formula  space group  system  theory  remark  result
monoclinic AsOFCl2  P21/c, No. 14  -  rev-vdW-DF2  -  average electron effective mass 0.84 m0
tetragonal MgCdZn2Se4  I-4m2, No. 119  -  MACE-MPA-0 (machine-learned potential)  -  volume 20.9 Å^3/atom
cubic AuBiAs  P213, No. 198  -  DFT-r2SCAN  -  enthalpy of formation 0.00 eV per atom
tetragonal Nb3Pd2  I4/mmm, No. 139  -  DFT-HSE06  -  calculated energy gap 0.00 eV
Cr3Pt12Al  P4/mmm  -  OFR2  -  density of states within about 0.4 eV of the Fermi energy 0.959 states/eV per atom; spin polarization near the Fermi level 48.07 %; largest local spin magnetic moment μ_spin 2.867 Bohr magnetons
orthorhombic Pb4SSeTe2  Pmm2, No. 25  -  DFT-HSE06  -  volume 31.3 Å^3/atom
PbMgS2  P3m1  at 8 GPa  GW (G0W0 from PBEsol)  -  calculated energy gap 1.47 eV
Mg3Pb4S7  R-3m  -  DFT-r2SCAN  -  volume 22.6 Å^3/atom
rhombohedral SnCd6Se5Te2  R3m, No. 160  -  PET-MAD-S 1.6 (machine-learned potential)  without LO-TO splitting  highest Γ-point phonon frequency 182 cm⁻¹
CaMgMo2N6  P1  -  DFT-PBEsol  doubtful: it relaxed to a cell whose proportions differ from the given one's by over 8%  volume 13.8 Å^3/atom
tetragonal CrPt5  P4/mmm, No. 123  -  MS1  -  density of states within about 0.2 eV of the Fermi energy 1.154 states/eV per atom; spin polarization near the Fermi level 9.94 %; largest local spin magnetic moment μ_spin 1.301 Bohr magnetons
hexagonal Ru7Ni3  P-6m2, No. 187  -  DFT-PBEsol  -  volumetric mass density 11.64 g/cc; average distance from each atom to its closest neighbor 2.559 Å; a-axis length 2.660 Å; lattice parameter c 20.58 Å; average of the 12 shortest interatomic distances from the Ni site 2.608 Å